Bi2YLuO6 [P3m1] by DFT-PBEsol → reciprocal of the direction-averaged inverse hole effective mass 0.542 m₀
Sr2CP2Cl2 [C2/m], -3% biaxial strain in the (001) plane, other dimensions held by DFT-PBE → reciprocal of the direction-averaged inverse hole effective mass 0.794 m₀, strain energy 11.00 meV/atom, direction-averaged in-plane stress σip (positive for tension) -2.205 GPa
SeCl4 [P212121] by TASK (remark: doubtful) → reciprocal of the direction-averaged inverse hole effective mass 1.877 m₀
ordered In0.5Ga0.5Se [P3m1], uniaxially strained by -3% along [11-20] by rev-vdW-DF2 → reciprocal of the direction-averaged inverse hole effective mass 0.157 m₀, strain energy 5.419 meV/atom, σ_uniaxial (tensile > 0) -2.118 GPa